Task: estimate the DFT-PBE result for a sheet of Sn2MgCdO4 (remark: doubtful: it includes the strain energy of another functional's geometry).
Answer: alloy formation energy referenced to the corresponding SnCdO₂ and SnMgO₂ sheets 2.290 meV per atom

Task: estimate the DFT-PBEsol result for a two-dimensional structure of Sn₄MgCd₃O₈ (remark: doubtful: the cell and its end members may not have kept one structure).
Answer: alloy formation energy referenced to the corresponding SnCdO₂ and SnMgO₂ sheets 2.486 meV per atom